Simulation summary

According to one-shot HSE06 on r²SCAN+rVV10 orbitals and geometries, an m-HfO2 (111) slab in vacuum (P21/c, 6 cation layers) (clean, 1 La-for-Hf substitution and 1 H interstitial per surface cell of 49 Å², dopants in the outermost cation layer) (remark: the same calculation in r2SCAN+rVV10 missed its lab check) has a dopant segregation energy (mid-film reference, negative when segregation is favored) of -2.940 eV per La.